CaF₂ (space group P4/mmm)
functional: HSE06@PBE
computed smallest direct gap: 8.409 eV
experiment: CaF2 (fluorite, Fm-3m): smallest direct gap 11.7 eV (single crystal, Γ15-Γ1 interband transition, above exciton peak, reflection spectra)

Al6P3AsSb2 (space group Pm), on the lattice of Ga6P3AsSb2
functional: r2SCAN0
computed smallest direct gap: 2.177 eV

ordered PbS₀.₅Se₀.₅, atomically thin sheet, in-plane εxx = εyy = +1.5%
functional: GLLB-SC
computed smallest direct gap: 2.504 eV

CsTlPtCl₃Br₃ (space group R3m)
functional: HSE06@PBE
computed smallest direct gap: 2.749 eV

ordered Cd₀.₅Zn₀.₅S (space group R3m)
functional: HSE06+D3(BJ)
computed smallest direct gap: 2.361 eV

ordered K₀.₅Na₀.₅NbO₃ (space group R3m), +3.6% [0001]/[1-100] shear strain
functional: HSE03
computed smallest direct gap: 3.309 eV

Mg₄As₂O₉ (space group P-3c1), -1.2% equibiaxial strain in (0001)
functional: PBE
computed smallest direct gap: 3.285 eV

ordered GaP₀.₅As₀.₅ (space group R3m), same cell size and shape as In₂PAs
functional: mBJ
remark: doubtful: the gap is so narrow that the bands may be crossed or inverted
computed smallest direct gap: 0.128 eV
experiment: GaP0.5As0.5 (alloy, F-43m): smallest direct gap 2.04 eV (polycrystal, 1e+17 carriers per cm³, 300 K, electroreflectance)

akimotoite (MgSiO₃) (space group R-3)
functional: r2SCAN
computed smallest direct gap: 7.212 eV
experiment: MgSiO3 (enstatite, Pbca): band gap 8.8 eV (300 K, normal-incidence specular reflectance)

TiSiC₂ (space group P6₃mc)
functional: r2SCAN
computed smallest direct gap: 1.481 eV

YLuAl2O6 (space group I-42m)
functional: mBJ
computed smallest direct gap: 5.306 eV

ordered In₀.₄Al₀.₆P₀.₈As₀.₂ (space group R3m), same cell size and shape as Ga₂Al₃P₄As
functional: LAK
computed smallest direct gap: 2.949 eV